With RPBE, we obtain for O diffusion along the Σ9 (114)[1-10] symmetric tilt grain boundary in fcc Rh (remark: the same calculation in r2SCAN missed its lab check) an activation energy including any defect formation (along [1-10]) of 0.89 eV, an activation energy including any defect formation (along [22-1]) of 1.68 eV, an activation energy in the easiest direction minus the bulk's of -0.44 eV and an activation energy in the easiest direction minus the bulk's, plus the segregation energy of -1.57 eV.

Calculations on an In atom (bonded to 5 O; 3.71 Å from the defect) at an O vacancy holding one H (charge +1; as H on metal; the missing O was bonded to 3 In; nearest metals In at 2.0 Å, In at 2.1 Å, In at 2.2 Å, In at 3.7 Å and In at 3.7 Å) in amorphous In-Ga-O with In:Ga = 3:1 with LAK on r2SCAN geometries (remark: such values missed their lab check, which had only other elements; a learned potential made the glass) yield a quadrupole coupling C_Q of ¹¹⁵In of 145 MHz.

With r2SCAN+rVV10, we obtain for SiMe3Cl adsorbed on fluorinated wurtzite ZnO(10-10), with 11.9 F per nm² (non-dissociative adsorption, θ = 0.75 nm⁻²) (remark: not checked against measurements; the surface is metastable, as it has a lower form; at best metastable, as a reacted form is lower in r2SCAN+rVV10; a bond of the surface opens) an adsorption energy (negative if bound) of -0.75 eV.

Calculations on the reaction NiCp2* → Ni(cyclo[CCHCHCHCH])(Cp)* + H* on Ni(111) with optB88-vdW//rev-vdW-DF2 (remark: the same calculation in rev-vdW-DF2 missed its lab check) yield an activation barrier from the adsorbed reactant of 0.93 eV and an energy of the transition state relative to the gas-phase reactant of -0.71 eV.

With RPBE, we obtain for a Ga DB backed by three N atoms near the interface of Si3N4 with the polar faces of GaN (0.6 Å into the GaN from interface 1, the Ga face, (0001), of GaN against Si3N4, total charge 0, reaction: Ga-H → bare Ga + H on a nearby anion) (remark: one path at one site in one model; not checked against measurements) a forward barrier of 1.28 eV, a reverse barrier of 0.21 eV and a reaction energy (final less initial state) of 1.08 eV.

With harmonic transition-state theory on RPBE//rev-vdW-DF2, we obtain for SiH3N(CH3)2_ad → SiH2N(CH3)2_ad + H_ad on TiSi2(021) (C49 phase, Si termination, axes b > c > a) (remark: the surface itself rearranges) a log10 of the forward rate constant in s⁻¹ (200 °C) of 12.5, a log10 of the forward rate constant in s⁻¹ (300 °C) of 12.7, a log10 of the forward rate constant in s⁻¹ (400 °C) of 12.8, a log10 of the backward rate constant in s⁻¹ (300 °C, per site at unit coverages) of 9.8 and a log10 of the reaction probability per collision from the gas (300 °C) of -6.6.

Calculations on a doubly H-occupied O vacancy in amorphous indium gallium zinc oxide (In:Ga:Zn = 1:1:4) (averaged across sites) with DD-PBE0 (remark: a learned potential made the glass; not checked against measurements) yield a lowest single-hop barrier (charge 0, from two H on metals to one H on metal and a hydroxyl) of 1.60 eV and a lowest single-hop barrier (charge 0, H moves among the metals) of 0.77 eV.

With r2SCAN with HSE06 band edges, we obtain for a molybdenum-for-dysprosium substitution in Dy2O3 (space group #206) (substitutional site 8a, coordination number 6 with O ligands, mean bond length at the site 2.28 Å) (remark: a charge may not be stable) a lowest stable charge of -1 e.

With LC-ωPBE-D3(BJ)/SMD//B3LYP-D4, we obtain for the aqueous cleavage of the Si-H bond of Si(OH)-H on an edge of a ten-atom cage cut from silicon and capped with H, as on a (100) face (a cluster model of silicon) by F⁻ (3 additional explicit H₂O, etchant at 1 mol L⁻¹, associative reaction path) (remark: this method missed its lab check) a Gibbs energy barrier at 25 °C (largest rise from the reactants or any minimum reached first) of 92.8 kJ/mol and a log10 of the Eyring rate per bond in s⁻¹ (25 °C, 1 mol/L of etchant) of -3.5.

With RPBE//rev-vdW-DF2, we obtain for adsorbed HCHO on β-phase Mo2N(001) with a mixed Mo–N termination (remark: the same calculation in rev-vdW-DF2 missed its lab check) an adsorption energy (negative if bound) of -1.36 eV and a formation energy (against CH4(g), H2O(g) and H2(g)) of 1.00 eV.

Calculations on near-interfacial V_O in an amorphous HfO2/In2O3 bilayer, both layers amorphous (1.0 Å into the amorphous HfO2 from interface 1, total charge +2, reaction: among the atoms of H in the O vacancy + H on a nearby anion, a step that breaks In-H, Hf-H and O-H and forms In-H, Hf-H and O-H) with HISS + transition-state theory with a kT/h prefactor (remark: one path at one site in one model; a more direct path may be much lower; not checked against measurements) yield a log10 of the zero-point-corrected forward rate per second (at 125 °C) of -9.3, a log10 of the zero-point-corrected forward rate per second (at 400 °C) of 0.0, a log10 of the zero-point-corrected reverse rate per second (at 125 °C) of -9.3 and a log10 of the zero-point-corrected reverse rate per second (at 400 °C) of 0.0.

Calculations on solid Co(cod)(C5H5) (molecular crystal, space group P21/c, 4 formula units per primitive cell) with rev-vdW-DF2 (remark: this method missed its lab check on differences between like compounds; melting and decomposition are ignored; this method overstates metal-organics' vapor pressures, on average over tenfold; a very soft mode may overstate the entropy and pressure; this functional's sublimation energies depend on the pseudopotentials) yield a log10 of the vapor pressure in Pa (25 °C) of -1.3, a log10 of the vapor pressure in Pa (50 °C) of 0.0, a log10 of the vapor pressure in Pa (100 °C) of 2.1, a log10 of the vapor pressure in Pa (150 °C) of 3.7 and a sublimation temperature at a vapor pressure of 1 Torr of 373 K.

With ωB97M(2)//PBE0-D3(BJ), we obtain for the gas-phase reaction SnF4 + NH3 → SnF3(NH2) + HF (remark: not checked against measurements) a reaction enthalpy at 298 K of 22.5 kJ/mol.

Calculations on a nickel-for-silicon substitution in 4H-SiC (4H, Si(h) site, charge state -1, 3 unpaired electrons, free-carrier scattering neglected, defect concentration 1×10²⁰ cm⁻³, directionally averaged) with HSE06 (partly with r2SCAN force constants) + T-matrix and Boltzmann transport (remark: the same calculation in r2SCAN missed its lab check on dopants that give free carriers; the defect's scattering is probably a little low; leaves out scattering by the defect's spin or reorientation; from a small supercell, whose images affect the defect strongly) yield a lattice thermal conductivity at 200 K of 419 W/(m K), a lattice thermal conductivity at 400 K of 167 W/(m K) and a lattice thermal conductivity at 600 K of 111 W/(m K).

Calculations on the reaction Ir(MeCp)(chd)* → Ir(cyclo[CH2CHCHCHCHCH])(MeCp)* + H* on Ir(111) precovered with 3.7 NH per nm² (1.61 nm² cell, chd: 1,3-cyclohexadiene) with r2SCAN+rVV10//rev-vdW-DF2 (remark: the same calculation in rev-vdW-DF2 missed its lab check on clean surfaces' barriers; the barrier may be too high, as the path starts above the reactants' lowest state; the layer rearranges into a higher form than its reference, and a lower one may exist; the search may have missed a lower arrangement of the layer) yield an activation barrier from the adsorbed reactant of 1.33 eV and an energy of the transition state relative to the gas-phase reactant of 0.16 eV.

With HSE06 ΔSCF on r2SCAN+rVV10 geometries, we obtain for an N atom (bonded to 2 C and Zr) of intact adsorbed ZrCp(NMe2)3 on adsorbate-free Si(100) with buckled Si-Si dimers in a p(2×2) arrangement (surface concentration Γ = 0.85 nm⁻²) (remark: its lab check passed, but had no case like this; partly dissociated, with a bond stretched by over 18%) a core-level N 1s binding energy (from the vacuum level of the adsorbate-free surface, calibrated to one measured line) of 403.19 eV.

Calculations on (2,4-dimethylpentadienyl)(ethylcyclopentadienyl)ruthenium adsorbed on a full inhibitor layer of butanethiol (bound by BuSH → C4H9S* + ½ H2; 5.7 per nm²), less one molecule per cell, on clean (0001) surface of ruthenium (slab cell with a surface area of 1.57 nm²) with transition-state theory on optB88-vdW//r2SCAN+rVV10 (remark: not checked against measurements; with estimated vibrations) yield a log10 of the rate constant of molecular desorption in s⁻¹ (150 °C) of 10.4 and a log10 of the rate constant of molecular desorption in s⁻¹ (250 °C) of 12.1.

Calculations on gaseous SnBr3I (name: tribromoiodotin) with ωB97M-V//ωB97X-D3(BJ) yield a Br 4p share of the extra electron's orbital in the relaxed anion of 33 %, a Sn 5s share of the extra electron's orbital in the relaxed anion of 32 %, a I 5p share of the extra electron's orbital in the relaxed anion of 26 %, a Sn 5p share of the extra electron's orbital in the relaxed anion of 6 % and a root-mean-square radius of the extra electron's orbital in the relaxed anion of 2.7 Å.

With r2SCAN + a Boltzmann size-effect model, we obtain for Ag (space group Fm-3m) ((110) top surface, current in that plane and perpendicular to [1-10], single crystal with fully diffuse surfaces) (remark: not checked against measurements) a square-wire resistivity at 295 K (5 nm wide) of 20.6 μΩ cm, a square-wire resistivity at 295 K (10 nm wide) of 11.1 μΩ cm and a square-wire resistivity at 295 K (20 nm wide) of 6.35 μΩ cm.

With DD-PBE0 on HSE06 geometries, we obtain for a phosphorus-for-oxygen substitution in α-Al2O3 (space group #167) (charge 0, spin 1/2, about C2 symmetry, nucleus: O with 4 Al at 1.87 to 1.98 Å, 2.76 Å from the atom with the most spin, mean of 2 alike) an isotropic ¹⁷O hyperfine coupling a of -46.2 MHz, an axial ¹⁷O hyperfine coupling b (A∥ = a + 2b) of -8.90 MHz, a quadrupole coupling eQVzz/h of ¹⁷O of 2.09 MHz and a net spin on the atom (in its Voronoi cell) of 0.064 electrons.

Calculations on an O atom (bonded to 2 In and 2 Zn; 2.84 Å from the defect) at interstitial H (charge -1; as H on metal; nearest metals Zn at 1.8 Å, In at 1.9 Å, Zn at 2.0 Å, Zn at 3.0 Å and In at 3.1 Å) in amorphous In-Zn-O with In:Zn = 1:1 with LAK on r2SCAN geometries (remark: such values missed their lab check; a learned potential made the glass; it may ionize in a larger cell; usually not the lowest form at this charge) yield a quadrupole coupling C_Q of ¹⁷O of 2.23 MHz.

With ωB97M-V//ωB97X-D3(BJ), we obtain for the gas-phase dissociative electron attachment e⁻ + Sb(NMe2) → Sb + NMe2⁻ (remark: not checked against measurements; a ground state's spin is unsure) a thermochemical threshold energy at 0 K of 1.41 eV.

Calculations on ZrIrSi (space group #62) (crystal structure from r2SCAN, cell edges b, a, c in order of increasing length) with DFT-HSE06 yield a ballistic conductance per area (across the (111) plane) of 0.395 ×10¹⁵ S/m².

Calculations on O-atom loss on electron ionization of gaseous ReOCl (products: ReCl⁺ + O + 2 e⁻) with B2GP-PLYP-D3(BJ)//ωB97X-D3(BJ) (remark: not checked against measurements; includes a large, rough spin-orbit shift) yield a thermochemical threshold energy at 0 K of 14.79 eV.